Computed values

compound, symmetry, method, E_form [eV atom⁻¹]
tetragonal Pd4MnTi3, P4/mmm, MACE-MPA-0 (machine-learned potential), -0.54